Formula  Symmetry  Method  Result
Y6Si2TeSe3  #12  r2SCAN+rVV10  average volume of yttrium atoms by Bader partitioning 16.2 Å3; average volume of silicon atoms by Bader partitioning 34.3 Å3; average volume of tellurium atoms by Bader partitioning 37.7 Å3; average volume of selenium atoms by Bader partitioning 32.9 Å3
Zr3Zn2 intermetallic  #123  r2SCAN meta-GGA  absorptive part of the interband relative permittivity at 3 eV 17; absorptive part of the interband relative permittivity at 5 eV 7.9
CaY4Pt5 intermetallic  #123  r2SCAN meta-GGA  average QTAIM charge of Ca 1.38 e; average QTAIM charge of Y 1.75 e; average QTAIM charge of Pt -1.68 e
In2IrO6 (indium iridium oxide)  #136  r2SCAN meta-GGA  bulk modulus K 188 GPa